Calculations on a surface Sn atom (bonded to 5 O, and to Cl of the adsorbate; 1.3 Å below the adsorbate-free surface's top heavy atom; one of 2 alike) beside the adsorbed product of the step MoO2Cl2 → MoO2Cl* + Cl* on bare SnO2 rutile (110) surface (adsorption density 0.78 nm⁻²) with r²SCAN+rVV10 (remark: the product may have lower forms) yield a d_min(Sn–O) of 2.07 Å, a maximum bond distance r_max(Sn–O) of 2.12 Å and a bond length between surface Sn and adsorbate Cl of 2.35 Å.